Q: What does MACE-MPA-0 (machine-learned potential) give for the (100) surface of MnGaSn in P4/nmm (8.1 Å film)?
A: The surface energy is 0.84 J/m2.

Task: estimate the DFT (PBE) result for Pt-site Ga (next to 1 Ge, 2 Ir, 2 Pt and 5 Si) in GeIrPt₃Si₃ in Pm, no. 6 (x_Ga = 8.33%).
Answer: a 5.640 Å, unit-cell parameter b 3.655 Å, c lattice constant 6.052 Å, ⟨d⟩ from the doped site to its 10 NNs 2.736 Å and lattice volume change on a per-atom basis 0.902 %

Task: estimate the PBE+U result for FMnO in Pnma, no. 62.
Answer: magnetization M 1.33 μB/atom

Q: What does hybrid DFT (HSE06) give for a neutral Fe-on-Bi antisite defect in BiFeO₂S in P4mm, no. 99 (30-atom simulation cell)?
A: The calculated widest band gap in the vicinity of the Fermi level is 1.920 eV, the calculated highest occupied to lowest unoccupied eigenvalue gap is 1.920 eV, the net magnetic moment of the simulation cell (spin only) is 5 μB and the largest on-site spin moment is 3.927 μB.

Q: What does HSE06@PBE give for a 2D sheet of S₂Se₄Sn₃ in Cm, no. 8 (1 monolayer) (remark: doubtful)?
A: The ionisation energy is 6.42 eV.

Task: estimate the rVV10 result for the (101̄0) facet of hafnium mononitride in P6₃/mmc, no. 194 (film thickness 13.6 Å).
Answer: DOS within ~0.2 eV of E_F 0.338 states/eV per atom

Task: estimate the DFT (PBE) result for the (0 1 0) facet of ordered Ta₀.₅Nb₀.₅ in Cmmm, no. 65 (film thickness 11.6 Å).
Answer: DOS within ~0.2 eV of E_F 1.374 states/eV per atom

Q: What does DFT (PBE) give for As₂GaIn₂P in P3m1, no. 156?
A: The G_Hill is 28.92 GPa, the VRH-averaged elastic modulus E is 73.63 GPa, the elastic tensor component C11 is 94.39 GPa, the elastic tensor component C12 is 34.85 GPa, the elastic tensor component C13 is 29.31 GPa and the elastic tensor component C33 is 111.3 GPa.

Task: estimate the DFT (LDA) result for the (112̄0) facet of ordered Sn₀.₂₅Si₀.₇₅ in R3m, no. 160 (12.2 Å thick hydrogen-passivated film).
Answer: ionisation energy 4.66 eV

Task: estimate the EAM (force field) result for the (1 1 0) facet of AuCo in P4/mmm, no. 123 (film thickness 3.9 Å).
Answer: surface energy 1.44 J/m2

Task: estimate the DFT (PBE) result for a 2D sheet of O₃Pb₄S.
Answer: electron affinity (EA) 2.61 eV

Q: What does PBE0@PBE give for the (1 1 0) facet of rock-salt aluminium nitride (film thickness 17.2 Å)?
A: The ionisation energy is 5.87 eV.
Measurements on AlN (P63mc) find an ionisation energy of 9.5 eV (air-exposed epitaxial film, unchanged after sputter and anneal, synchrotron ARUPS).

Task: estimate the DFT (PBE) result for the (0 0 1) facet of Ge₄NbSi₂Ta₂ in C222, no. 21 (film thickness 13.4 Å).
Answer: surface energy 1.75 J/m2

Q: What does DFT (PBEsol) give for Sn-site Bi in ordered Sn₀.₅Ge₀.₅Sb in I4̄2d, no. 122 (x_Bi = 12.5%)?
A: The a is 8.155 Å, the c lattice constant is 6.178 Å, the ⟨d⟩ from the doped site to its 6 NNs is 3.134 Å and the lattice volume change on a per-atom basis is 0.623 %.

Task: estimate the SevenNet-0 (machine-learned potential) result for the (112̄0) facet of ordered In₀.₂₅Ga₀.₂₅Al₀.₅P in P3m1, no. 156 (film thickness 5.9 Å).
Answer: surface energy 0.63 J/m2

Task: estimate the DFT (PBE) result for a neutral Si-on-Pd antisite in PtPdSi2 in Pmc21 (under -2% of biaxial strain in the (001) plane (on the ordered crystal's own axes), 32-atom cell, from the pure elements).
Answer: energy of formation 2.95 eV

Q: What does DFT (PBEsol) give for AuGe₂Ru in Pmn2₁, no. 31?
A: The a is 3.667 Å, the unit-cell parameter b is 5.609 Å, the c lattice constant is 6.294 Å, the density ρ is 11.37 g/cm³, the mean distance to the closest neighbouring atom is 2.478 Å and the smallest interatomic separation is 2.466 Å.

Task: estimate the DFT (PBE) result for LuScNi2Sb2 in R3m.
Answer: calculated lowest direct band-gap energy E_dir 1.105 eV

Task: estimate the hybrid DFT (HSE06) result for a 2D sheet of bismuth(III) telluride in R3̄m, no. 166 (1 monolayer).
Answer: calculated lowest direct band-gap energy E_dir 1.826 eV
When bulk Bi2Te3 (R-3m) is measured, the smallest direct gap is 0.18 eV.

Task: estimate the MEAM (force field) result for the (1 1 0) facet of B2 AlPt (film thickness 17.3 Å).
Answer: surface energy 1.85 J/m2

Task: estimate the DFT (PBEsol) result for the (101̄0) facet of IrMn₃ in P6₃/mmc, no. 194 (film thickness 13.3 Å) (remark: doubtful).
Answer: mean distance to the closest neighbouring atom 2.392 Å, film thickness (nucleus to nucleus) 11.67 Å and smallest interatomic separation 2.315 Å

Task: estimate the PBE0@PBE result for Hf-site Sn in hafnium dioxide in P4₂/nmc, no. 137 (1-in-8 replacement).
Answer: calculated widest band gap in the vicinity of the Fermi level 6.592 eV and calculated highest occupied to lowest unoccupied eigenvalue gap 6.592 eV
As measured, undoped HfO2 (phase not stated) has a band gap of 5.55 eV.

Task: estimate the PW91 result for the (1 0 0) facet of NbSi₂Ti in Immm, no. 71 (film thickness 3.6 Å) (remark: doubtful: it includes the strain energy of another functional's geometry).
Answer: surface energy 1.92 J/m2

Q: What does DFT (PBE) give for the (100) surface of CoAsP in P21 (5.2 Å film)?
A: The mean distance to the closest neighbouring atom is 2.211 Å, the film thickness (nucleus to nucleus) is 3.457 Å and the smallest interatomic separation is 2.178 Å.